We ran PBE+D3(BJ) on W2Se3Te (#12) (remark: doubtful) and found that its effective mass of electrons is 0.47 m_0.